Calculated properties

hydroxylated m-ZrO₂(001) at a bridging OH coverage of 7.5 nm⁻², C atom (in C9H17N2Zr; bonded to 3 H and N; C-N 1.45 Å; one of 2 alike) of the adsorbed product of the step O-H* + ZrCp(NMe2)3 → O-Zr(C5H5)(NMe2)2* + HNMe2, coverage 0.93 per nm² | HSE06 ΔSCF on r2SCAN+rVV10 geometries (remark: not checked against measurements; the product may have lower forms) | ΔBE(C 1s) relative to C bound to 3 H and N in CpZr(NMe2)3 vapor -1.00 eV
a-GaZnO (Ga:Zn = 2:1), H atom (neighbours Zn at 1.63 Å (which has 3 O), Zn at 1.67 Å (3 O); nearest O at 2.41 and 2.61 Å) at interstitial H (charge -1; as H on metal; nearest metals Zn at 1.6 Å, Zn at 1.7 Å, Zn at 2.8 Å, Ga at 3.0 Å and Zn at 3.1 Å) | r²SCAN (remark: such values missed their lab check, which had only other elements; a learned potential made the glass; usually not the lowest form at this charge) | ²H C_Q 0.077 MHz | quadrupole asymmetry parameter η 0.28
ordered Hf₀.₅Zr₀.₅O₂ (Pc), Sr–Ta complex (Sr_Hf–Ta_Hf), polar orthorhombic phase, Hf and Zr in alternate (001) planes, charge -2, spin 1/2, about C1 symmetry, nucleus: O with 1 Ta at 2.02 Å, 2 Zr at 2.09 to 2.19 Å and 1 Sr at 2.48 Å, 2.02 Å from the atom with the most spin | DD-PBE0 on HSE06 geometries | isotropic ¹⁷O HFCC 2.98 MHz | ¹⁷O anisotropic hfi parameter (A∥ − a)/2 -2.35 MHz | ¹⁷O C_Q 1.24 MHz | site spin magnetisation (Voronoi-cell integration) 0.023 electrons
In substituting for Hf near the a-HfO₂/a-InGaZn₄O₇ interface, 2.0 Å into the amorphous HfO2 from interface 2, at a site bonded to 8 O | HSE06 (remark: one site in one model; the glass itself may hold the carrier; includes a wider rearrangement of the stack; involves a charge at which the stack's own anions bond to each other; not converged with the cell's size; this method missed its lab check) | thermodynamic transition level ε(+1/0) relative to the valence band maximum of amorphous InGaZn₄O₇ 0.95 eV | thermodynamic transition level (+1/0), energy below the conduction band minimum of amorphous InGaZn₄O₇ 1.52 eV | thermodynamic transition level ε(+1/0) relative to the valence band maximum of amorphous HfO₂ 0.91 eV | thermodynamic transition level (+1/0), energy below the conduction band minimum of amorphous HfO₂ 4.64 eV
gaseous Co(C2Me2)(CO)2(NO), name: (2-butyne)dicarbonyl(nitrosyl)cobalt | ωB97M-V//ωB97X-D3(BJ) (remark: spin-contaminated) | change in cation energy upon geometry optimization from the neutral structure -0.70 eV | anion relaxation energy (E_relaxed − E_neutral geometry) -0.73 eV
pristine Rh(111) slab, band of the antisymmetric Mo-O stretch of O bonded to Mo and Rh (one mode per cell) at the reacting site before the step MoO2Cl* → MoO2* + Cl* (earlier: MoO2Cl2 dissociates at its bond to Cl), 1.0 nm² cell | PBEsol | bond length averaged over the stretching bonds 1.765 Å
wurtzite GaN, Ca–Mg complex (Ca_Ga–Mg_Ga), charge -1, spin 1/2, about Cs symmetry, nucleus: N with 4 Ga at 1.93 to 1.97 Å, 2.9 Å from the atom with the most spin, mean of 2 alike | HSE06 | principal component of A(¹⁴N) with the smallest absolute value 1.62 MHz | intermediate-magnitude principal value of the ¹⁴N hyperfine tensor 1.62 MHz | largest-magnitude principal component of the nitrogen-14 hyperfine interaction 9.70 MHz | core polarisation term of the ¹⁴N isotropic HFCC -2.59 MHz
HfSiO4 (I41/amd), La on Hf's site, net spin 2 μB at charge +1 and 1 μB at charge 0 | HSE06 (remark: the carrier changes its orbital on the way; from an extrapolated curve; such barriers missed their lab check, and real ones can be far lower) | classical barrier to hole trapping by the defect in charge state 0, from configuration-coordinate curves 0.17 eV
alpha-AlF₃ (R-3c), F-site Br | r²SCAN | Bader charge of the Br atom in charge state +3 1.02 e | Bader charge of the Br atom in charge state +2 0.48 e | Bader charge of the Br atom in charge state +1 -0.07 e | Bader charge of the Br atom in charge state 0 -0.75 e
β-Si₃N₄(0001) with NH₂ and NH coverages of 6.0 and 6.0 nm⁻², band of the symmetric N-H stretch of NH2 bonded to Hf (the higher in wavenumber of 2 such; one mode per cell) at the reacting site after the step N-HfCl2(NH2)* + NH3 → N-HfCl(NH2)2* + HCl (earlier: HfCl4 binds at N-H and loses Cl as HCl, then NH3 replaces the grafted group's Cl with NH2, releasing HCl), 1.5 nm² cell | rev-vdW-DF2 (remark: not checked against measurements; the product may have lower forms) | IR band intensity per simulation cell (electric field along the surface normal) 1.9 km/mol
amorphous In-Ga oxide (In:Ga = 1:2), In atom (bonded to 6 O at 2.11 to 2.41 Å), defect-free, quenched sample 7 | LAK on r2SCAN geometries (remark: such values missed their lab check, which had only other elements; a learned potential made the glass; the sign means little, as η is near 1) | ¹¹⁵In C_Q -137 MHz
thermal ALD of Ru on Ru(0001) from Ru(hfac)2(CO)2, then O2, then H2, doses: 10 Pa for 2 s then 100 Pa for 10 s then 100 Pa for 10 s, with 5 s purges, hfac: hexafluoroacetylacetonate | a mean-field microkinetic model on rev-vdW-DF2 (worse than guessing on published processes) (remark: this model missed its lab check; the model has no sink for the precursor's carbon, so any that stays limits growth; self-limited growth) | net GPC (Ru, 100 °C) 0.80 atoms/nm² | net GPC (Ru, 200 °C) 1.0 atoms/nm² | net GPC (Ru, 300 °C) 1.1 atoms/nm² | net GPC (Ru, 400 °C) 0.96 atoms/nm²
clean, 2×1-reconstructed (001) face of silicon, band of the symmetric C-H stretch of CH3 bonded to Si (one mode per cell) at the reacting site after the step SiH3CH3(g) → SiH2CH3* + H* (at the two atoms of one dimer (bare Si and bare Si)), 2.4 nm² cell | r2SCAN+rVV10 (remark: not checked against measurements; the product may have lower forms) | IR band intensity per simulation cell (electric field along the surface normal) 0.1 km/mol
S out-diffusion at the Ti(0001) surface, 1.9 S atoms/nm², from its most stable site 2.15 to 4.3 Å deep to that up to 2.15 Å deep | r2SCAN+rVV10 on rescaled rev-vdW-DF2 geometries (remark: not checked against measurements; magnetic, but relaxed without spin) | energy barrier for the entire pathway, neglecting zero-point vibrational energy 1.74 eV
reaction Si₂H₆* + Cl* → SiH₃SiH₂* + HCl* on Si-terminated tetragonal MoSi₂(112) precovered with 4.8 Cl per nm², 1.24 nm² cell | r2SCAN+rVV10//rev-vdW-DF2 (remark: not checked against measurements; the surface itself rearranges; the layer rearranges into a higher form than its reference, and a lower one may exist) | ΔE_rxn (species adsorbed separately) 0.57 eV
diamond(001)-2×1, otherwise covered with H, reaction SiH2(g) → SiH2* (addition to dangling bonds; one Si atom bonds to the bare site) at a bare C atom, a neighbouring C bears H, 1.01 nm² cell | r2SCAN+rVV10 (remark: this method missed its lab check on barriers; no saddle was found) | activation barrier relative to the start of the reaction pathway 0.00 eV